Simulation summary

r²SCAN run on Ba2Bi3Pa (Fddd, no. 70) finished: shear modulus G = 21 GPa, elastic modulus = 53 GPa
r²SCAN run on As3CsO12Sn2 (R-3c, no. 167) finished: average volume per atom = 15.5 Å^3/atom
r2SCAN+rVV10 run on Cu3MoSe4 (P-43m) finished: ρ_calc = 5.76 g/cc, decomposition energy (negative if stable) = 77 meV per atom, E_coh per atom = 3.97 eV per atom, electronic DOS g(EF) = 0.50 per eV per atom
r²SCAN run on Fe3Pt2 (I4/mmm, no. 139), (103) slab finished: WF = 4.56 eV
PBEsol+DMFT at 600 K with a fixed double counting run on MnSn2 (I4/mcm) finished: magnetic-ion contribution to the states at the poorer edge of the DMFT gap (0 if there is no gap or a wide band sets it) = 0.00 %, site-averaged persistent magnetic moment μ_Mn in DMFT = 2.90 Bohr magnetons
r2SCAN+rVV10 run on AlGeTe3 (P-31m, no. 162) finished: ρ_calc = 5.37 g/cc, decomposition energy (negative if stable) = -2 meV per atom, E_coh per atom = 3.36 eV per atom
r2SCAN+rVV10 run on ordered Ga0.75Al0.25Sb (P-43m, no. 215) finished: shear modulus G = 34 GPa, elastic modulus = 85 GPa
HSE06+D3 run on SSeSi (P2_1/c, no. 14) finished: average volume per atom = 23.3 Å^3/atom